Calculated properties

Calculations on the band of the O-C stretch of CH3 bonded to O (mixed with the skeletal bend at Si bonded to C, two O and Si; 3 modes per cell) at the reacting site after the step Si-H* + Si(nPr)(OMe)3 → Si-Si(nPr)(OMe)2* + MeOH on (2×1)-reconstructed Si(100) surface with each dimer atom capped by a single H (cell area 1.2 nm²) with rev-vdW-DF2 (remark: the product may have lower forms) yield an intensity-weighted mean harmonic frequency of 1057 1/cm.
With rev-vdW-DF2, we obtain for the band of the antisymmetric C-H stretch of CH3 bonded to Si (11 modes per cell) on amorphous SiO2 with 4.1 Si-CH3 per nm² (1.5 nm² cell) (remark: such values missed their lab check in r2SCAN+rVV10; one small patch, and a learned potential made the glass) an intensity-weighted mean harmonic frequency of 3049 1/cm.